Calculated properties

1. ZnSnBiAs (R3m): r2SCAN+rVV10 shear modulus 14 GPa, Young's modulus 39 GPa
2. Ti2InN (P63/mmc), (10-10) surface, slab: large: BEEF-vdW, on RPBE's structures adsorption energy of OH by BEEF-vdW -1.46 eV
3. ScZrMnNi3 (R3m): r2SCAN energy of the cheapest swap of two unlike atoms -0.04 eV
4. Bi6SeO12 (R-3): r2SCAN+rVV10 volume 14.8 Å³/atom
5. Ce2Nd2O7 (Cmcm): r2SCAN formation energy -3.61 eV/atom
6. Hf8Nb24BC32 (R3m), no spin: r2SCAN density 9.04 g/cm³, cohesive energy 7.69 eV/atom, states at Fermi level 0.377 per eV per atom
7. MgSc6S8(100) surface (Fm-3m): r2SCAN (remark: on the ScS side of (100), next to Sc) barrier to splitting adsorbed CO2 in r2SCAN 0.92 eV, energy of CO2's fragments side by side in r2SCAN -0.35 eV, transition-state energy for splitting CO2 in r2SCAN -0.31 eV
8. Zr31InGa16 (Fmm2): r2SCAN magnetic moment 0.00 μB/atom
9. BeCdSi2As4 (I-4), Ga on Si's site: a hydrogen-like model (on r2SCAN's band mass) (remark: a hydrogen-like estimate) defect's acceptor level, above the valence-band top 0.03 eV, defect's deepest level, from the nearer band edge 0.03 eV
10. SrLaAlO4 (I4mm): G0W0 with spin-orbit coupling calculated band gap 5.45 eV
11. LaMn2Ge2 (I4/mmm): r2SCAN density 6.63 g/cm³, energy above competing phases -131 meV/atom, states at Fermi level 0.42 per eV per atom
12. InGeSe3 (P-31m): G0W0 from r2SCAN (with r2SCAN's spin-orbit coupling added) calculated least direct gap by G0W0 with spin-orbit coupling 1.87 eV, calculated excess of the least direct gap over the band gap by G0W0 with spin-orbit coupling 0.30 eV